Simulation summary

r2SCAN+U predicts that SrCu(SO4)2 (space group P-1, No. 2) has a shortest S–O bond length of 1.46 Å, a shortest Cu–O bond length of 1.99 Å and a shortest Sr–O bond length of 2.75 Å. r2SCAN meta-GGA gives TiTcPtAl (space group F-43m) a shortest Tc–Al bond length of 2.65 Å, a shortest Ti–Pt bond length of 2.65 Å and a shortest Ti–Tc bond length of 2.65 Å. r2SCAN meta-GGA gives CaLa3Zn4 (space group P4/mmm, No. 123) a shortest Ca–Zn bond length of 3.21 Å and a shortest La–Zn bond length of 3.21 Å. r2SCAN meta-GGA predicts that HfFe5P3 (space group P2_1/m, No. 11) has a shortest Fe–P bond length of 2.12 Å and a shortest Hf–P bond length of 2.72 Å. r2SCAN+rVV10 predicts that NaLi2PuCl8 (space group P-1, No. 2) has a shortest Li–Cl bond length of 2.28 Å, a shortest Pu–Cl bond length of 2.49 Å and a shortest Na–Cl bond length of 2.66 Å. r2SCAN meta-GGA predicts that CaIrSiO6 (space group P-31c, No. 163) has a shortest Si–O bond length of 1.79 Å, a shortest Ir–O bond length of 1.93 Å and a shortest Ca–O bond length of 2.36 Å. r2SCAN meta-GGA gives CaAl2Si2O7(OH)2·H2O (space group Cmcm) a shortest H–O bond length of 0.97 Å, a shortest Si–O bond length of 1.62 Å, a shortest Al–O bond length of 1.87 Å and a shortest Ca–O bond length of 2.38 Å. r2SCAN+rVV10 predicts that BaLaPt2Sb2 (space group P-3m1, No. 164) has a shortest Pt–Sb bond length of 2.64 Å, a shortest La–Pt bond length of 3.27 Å and a shortest Ba–Sb bond length of 3.53 Å. r2SCAN meta-GGA predicts that Ho2Ni2Al (space group Immm, No. 71) has a shortest Ni–Ni bond length of 2.49 Å, a shortest Ni–Al bond length of 2.51 Å and a shortest Ho–Ni bond length of 2.83 Å. r2SCAN meta-GGA gives RbNiPu2S4 (space group Cmcm, No. 63) a shortest Ni–S bond length of 2.28 Å, a shortest Pu–S bond length of 2.72 Å and a shortest Rb–S bond length of 3.31 Å. r2SCAN meta-GGA predicts that YSc4Rh5 (space group P4/mmm, No. 123) has a shortest Sc–Rh bond length of 2.76 Å and a shortest Y–Rh bond length of 2.94 Å. r2SCAN+rVV10 predicts that Fr5TlBr6 (space group C2/m) has a shortest Tl–Br bond length of 3.40 Å and a shortest Fr–Br bond length of 3.62 Å. r2SCAN+rVV10 gives Cs2HfCl4F2 (space group C2/m, No. 12) a shortest Hf–F bond length of 1.97 Å, a shortest Hf–Cl bond length of 2.47 Å and a shortest Cs–F bond length of 3.12 Å. r2SCAN meta-GGA gives ScMnFeGe2 (space group I-4m2) a shortest Ge–Ge bond length of 2.40 Å, a shortest Fe–Ge bond length of 2.44 Å, a shortest Mn–Ge bond length of 2.44 Å and a shortest Sc–Ge bond length of 2.94 Å. r2SCAN+U predicts that Li4FeTeO6 (space group C2, No. 5) has a shortest Te–O bond length of 1.93 Å, a shortest Fe–O bond length of 2.09 Å and a shortest Li–O bond length of 2.09 Å. r2SCAN+U gives CsScPuBr6 (space group P312, No. 149) a shortest Sc–Br bond length of 2.70 Å, a shortest Pu–Br bond length of 2.97 Å and a shortest Cs–Br bond length of 3.64 Å.